Simulation summary

SnGeSe2 in Pmn21, +0.5% uniaxial strain along [100] / HSE06 / calculated band gap E<sub>g</sub> 1.05 eV
SrLi2Au2Al2 in R-3m, on the lattice of SrMg2Au2Al2 / PET-OMat-S (machine-learned potential) / C44 10.02 GPa / ν (Hill average) 0.275 / longitudinal wave velocity of the polycrystalline aggregate 2.612 km s⁻¹ / transverse acoustic velocity v<sub>T</sub> in polycrystalline form 1.455 km s⁻¹ / elastic-constant Debye temperature T<sub>D</sub> 170.3 K
InBN2 in P3m1 / HSE06 / calculated E<sub>g</sub>^dir 1.918 eV
Cu4I3Cl in P-43m, -0.5% biaxial strain in the (001) plane / r2SCAN / average volume per atom 25.1 Å^3/atom